Computed values

Crystal	System	Method	Bader partial charge on the reacting Cu atom in the transition-state structure [e]	Bader partial charge on the reacting Si atom in the transition-state structure [e]	Bader partial charge on the reacting O atom in the transition-state structure [e]
clean (111) facet of Cu	reaction SiPh(OMe)3 → SiPh(OMe)2* + OMe* (SiPh(OMe)3 = trimethoxy(phenyl)silane), 1.48 nm² cell	r²SCAN+rVV10	-0.16	2.46	-1.17